Calculated properties

YScAl4 (space group No. 216) was studied in r²SCAN, where its B_0 equals 89 GPa.
Within PET-OMAD-S (machine-learned potential), In2Al4P3Sb3 (space group No. 156) is found to have a B_0 of 59 GPa.
MoCoAl5 (space group No. 123) was studied in GGA-PBEsol, where its B_0 equals 139 GPa.
Within PET-MAD-S 1.6 (machine-learned potential), GaPSSe3 (space group No. 1) is found to have a B_0 of 23 GPa.
In2GaTe3 (space group P-3m1) was studied in vdW-DF2, where its B_0 equals 25 GPa.
Within PET-OMAD-S (machine-learned potential), In4PSb3 (space group No. 38) is found to have a B_0 of 47 GPa.
Within GGA-PBEsol, Ti3VRh2Pt2 (space group No. 69) (remark: not the ground state; doubtful) is found to have a B_0 of 225 GPa.
SnPb3Cl8 (space group No. 8) was studied in SevenNet-l3i5 (machine-learned potential), where its B_0 equals 16 GPa.
Eu4SSe2Te (space group Cmmm) was studied in SevenNet-0 (machine-learned potential), where its B_0 equals 39 GPa.
Within PET-OMat-S (machine-learned potential), Ca2PtNiGe2 (space group No. 115) is found to have a B_0 of 57 GPa.
TiSTe (space group No. 186) was studied in rVV10, where its B_0 equals 34 GPa.
Within GGA-PBEsol, YSAt (space group No. 11) is found to have a B_0 of 12 GPa.
BaAgSnSb (space group No. 63) was studied in GGA-PBEsol, where its B_0 equals 51 GPa.
Within GGA-PBEsol, La2AlIn3Te6 (space group No. 8) is found to have a B_0 of 32 GPa.
Within PET-OMat-S (machine-learned potential), Ti2WB6 (space group No. 166) is found to have a B_0 of 265 GPa.
Li2PbSnS2Se2 (space group No. 5) was studied in GGA-PBEsol, where its B_0 equals 32 GPa.